DFT results

Q: What does TASK on r2SCAN+rVV10 geometries give for wurtzite-phase bulk GaN (free of mechanical stress) (remark: not checked against measurements)?
A: The theoretical Eg is 3.00 eV.

Q: What does HSE06 on r2SCAN+rVV10 geometries give for wurtzite Al0.67Sc0.33N with In on 8.33% of the cation sites (stress-free, one quasi-random Al28Sc16In4N48 cell, uniform polarization reversal through the layered hexagonal structure)?
A: The theoretical Eg (at the transition state) is 3.03 eV.

Task: estimate the r2SCAN+rVV10 result for NaCl-type AlN with 16.7% Zn and 16.7% Zr substitution on the cation sublattice (unstressed, disorder represented by a single Al32Zn8Zr8N48 quasirandom cell) (remark: the same calculation in HSE06 missed its lab check).
Answer: theoretical Eg (counting any defect levels) 1.65 eV

Q: What does optB86b-vdW give for a 4-layer stack of BN in Ab Ca Ab Ba stacking (stacking listed bottom to top, anions in uppercase) (remark: not checked against measurements)?
A: The theoretical Eg is 4.24 eV.

Task: estimate the r2SCAN result for cation-deficient wurtzite Zn0.67Mg0.33O with 2.08% of cation sites vacant to compensate Y on 4.17% of cation sites (unstressed, disorder represented by a single Zn29Mg16Y2O48 quasirandom cell) (remark: the same calculation in HSE06 missed its lab check).
Answer: theoretical Eg (counting any defect levels) 1.95 eV

Task: estimate the PBEsol result for layered hexagonal AlN doped with 25 cat% Cr, held flat (unstressed, disorder represented by a single Al36Cr12N48 quasirandom cell) (remark: the same calculation in HSE06 missed its lab check; an electronic state is unsure).
Answer: theoretical Eg (counting any defect levels) 0.00 eV

Q: What does HSE06 on r2SCAN+rVV10 geometries give for the polar o-phase of HfO2 (Pca2₁) ((011) growth plane, +1% biaxial strain) (remark: not checked against measurements)?
A: The theoretical Eg is 6.12 eV.

Q: What does r2SCAN+rVV10 give for charge-compensated Ba-doped HfO2, space group Pbcn (No. 60), 3.12% cation-site doping, 1.56% of O sites vacant (unstressed, disorder represented by a single Hf31BaO63 quasirandom cell) (remark: not checked against measurements)?
A: The theoretical Eg (counting any defect levels) is 4.57 eV.